compound; space group; system; theory; remark; result
amorphous InGaZnO4 of low density (5.24 g/cm³); -; "Zn atom (with a share of the trapped electrons; neighbours O at 2.01, 2.02 and 2.03 Å; nearest metal Zn at 2.56 Å; 1.86 Å from the defect) at an O vacancy holding one H (charge -1; as H on metal; the missing O was bonded to 1 In and 2 Zn; nearest metals In at 1.7 Å, Zn at 1.8 Å, Zn at 1.9 Å, Zn at 2.5 Å and Zn at 3.2 Å)"; LAK ΔSCF on r2SCAN geometries; "not checked against measurements; a learned potential made the glass; metals trap two of the electrons, and in HSE06 such forms are almost never as stable as charge +1; without the cell's charged background, about 0.2 eV higher per unit of positive charge"; EB(Zn 2p) − ⟨EB(Zn 2p, defect-free film)⟩ 0.12 eV
GaN:Si (P6₃mc) with [Si] = 9.2×10²⁰ cm⁻³ (2.08% of Ga sites); -; periodic dopants in charge state q = 0, undoped lattice parameters from r2SCAN, w/o SOC; HSE06 on r2SCAN geometries; this method missed its lab check; "Fermi level relative to the valence band maximum 4.280 eV; doping-induced increase in optical bandgap 1.249 eV; optical effective mass of electrons m*_opt 0.402 m_0; bare plasma energy 1.77 eV"
Si(111), with one F on each top Si atom; -; band of the Si-F stretch of F bonded to Si (one mode per cell), 1.2 nm² cell; GGA-PBEsol; "not checked against measurements; an idealized termination; rough, from few k-points"; infrared band strength per cell, summed over the two in-plane axes 0.0 km/mol
post-reactive complex for TiF4 + SiHCl3 → Ti(SiCl3)F3 + HF (silylation, gas phase); -; calculated as a singlet; ωB97X-D3(BJ); -; "interatomic distance R(Ti-F) for the bond cleaved during the reaction 2.26 Å; Mayer bond order of the Ti–F bond broken in the reaction 0.25; interatomic distance R(H-Si) for the bond cleaved during the reaction 2.70 Å; Mayer bond order of the H–Si bond broken in the reaction 0.00; r(Ti–Si) for the bond made in the reaction 2.57 Å; Mayer bond order (MBO) of the Ti–Si bond created during the reaction 0.90"
perovskite LaScO3; -; (111) film at 0% biaxial strain, space group Pnma; r2SCAN+rVV10; "not checked against measurements; functionals give different space groups"; "elastic strain energy relative to the stress-free state 3.4 meV per formula unit; mean in-plane stress σ∥ (tension positive) 1.0 GPa"
bond scission in adsorbed H2O2 to give 2 OH* on Ir(111); -; -; harmonic transition-state theory on RPBE//rev-vdW-DF2; -; "log10 k_fwd (s⁻¹) at 200 °C 11.4; log10 k_fwd (s⁻¹) at 300 °C 11.7; log10 k_fwd (s⁻¹) at 400 °C 11.8; log10 of the reverse reaction rate per site in s⁻¹ at unit coverages and 300 °C -5.2; log10 of the reactive sticking probability at 300 °C -3.6"
hafnium-doped wurtzite AlN (6.25% of the cation sites) with 2.08% compensating cation vacancies; -; film orientation (0001), -1% biaxial strain, single quasi-random Al44Hf3N48 supercell, mono-domain; r2SCAN+rVV10; this method missed its lab check; effective piezoelectric coefficient d33,f of a clamped film along the film normal 4.17 pm/V
gaseous MoF; -; name: molybdenum monofluoride; CCSD(T)//ωB97X-D3(BJ); "not checked against measurements; a ground state's spin is unsure"; "adiabatic electron affinity (AEA) 0.94 eV; anion VDE 0.96 eV"
hydroxylated monoclinic HfO2(-111) surface (2.3 terminal OH/nm², 2.3 bridging OH/nm²); -; "O atom (bonded to H and O, and to Hf of the surface; donating an H bond to O) of intact adsorbed H2O2, surface concentration Γ = 0.76 nm⁻²"; r2SCAN ΔSCF on r2SCAN+rVV10 geometries; "its lab check passed, but had no case like this; less sure, as electrons probably drifted into a level that the hole pulls down"; "O 1s XPS binding energy referred to the vacuum level of the surface before adsorption and calibrated to a single measured peak 538.74 eV; O 1s core-level shift with respect to the substrate line 3.53 eV; final-state relaxation term in BE(O 1s) − BE(substrate O 1s) 1.28 eV"
Cl-covered Si(001)-2×1; -; "reaction H2(g) + Cl* → H* + HCl(g) (exchange with a surface group; the two bonds swap partners) at a surface Ge atom next to Si, 2.36 nm² cell"; HSE06-D3(BJ)//r2SCAN+rVV10 with a ωB97M-V cluster correction; "not checked against measurements; other bonds change too"; "forward reaction barrier from the adsorbed state 1.82 eV; energy of the transition state above the separated reactants 1.78 eV; energy barrier of the reverse surface reaction, from adsorbed products 1.44 eV"
CrB-type CaSi; Cmcm; -; TASK; not checked against measurements; "ballistic conductance per unit area across the (001) plane 0.251 ×10¹⁵ S/m²; ballistic conductance per unit area across the (100) plane 0.179 ×10¹⁵ S/m²; ballistic conductance per unit area across the (010) plane 0.127 ×10¹⁵ S/m²; ballistic conductance per unit area across the (110) plane 0.177 ×10¹⁵ S/m²; ballistic conductance per unit area across the (101) plane 0.226 ×10¹⁵ S/m²; ballistic conductance per unit area across the (011) plane 0.239 ×10¹⁵ S/m²"
amorphous oxide with a metal composition of In:Ga:Zn = 3:2:1; -; "In atom (neighbours O at 2.01, 2.14, 2.20 and 2.22 Å; H at 1.85 Å; nearest metal Ga at 2.86 Å; 1.85 Å from the defect) at an O vacancy holding one H (charge +1; as H on metal; the missing O was bonded to 3 In and 1 Ga; nearest metals In at 1.9 Å, In at 2.2 Å, In at 2.6 Å, Ga at 2.7 Å and In at 3.8 Å)"; LAK ΔSCF on r2SCAN geometries; "not checked against measurements; a learned potential made the glass; without the cell's charged background, about 0.2 eV higher per unit of positive charge"; EB(In 3d) − ⟨EB(In 3d, defect-free film)⟩ 0.14 eV
InP; -; Ta_{In} defect, defect charge +2, concentration 1e20 cm⁻³, carrier-phonon scattering not included; r2SCAN + T-matrix and Boltzmann transport; "this method missed its lab check on dopants that give free carriers; the defect's scattering is probably a little low"; "κph at T = 200 K 33.3 W/m·K; κph at T = 400 K 19.5 W/m·K; κph at T = 600 K 13.9 W/m·K"
5-atom Co nucleus on a Ru(0001) substrate; -; adsorbed without reacting with the surface; RPBE; the same calculation in r2SCAN+rVV10 missed its lab check; energy of the heaped or upright form less the flat-lying form 1.06 eV
Be-substituted m-phase Hf0.5Zr0.5O2 (P21/c) with a Be cation fraction of 9.38% and a compensating O-vacancy fraction of 4.69%; -; no applied stress, one SQS realization with cell contents Zr15Hf14Be3O61; HSE; not checked against measurements; computed E_gap (counting any defect levels) 5.17 eV
lanthanum and vanadium co-doped ZrO2, monoclinic P21/c polymorph, 6.25% and 6.25% of cation sites respectively; -; no applied stress, one SQS realization with cell contents Zr28La2V2O64; LDA; -; "tr(ε^S)/3 (static, relative) 22.2; smallest principal component of the clamped static dielectric tensor 17.7; intermediate principal static dielectric constant at constant strain 23.4; maximum principal static dielectric constant, strain-clamped 25.7"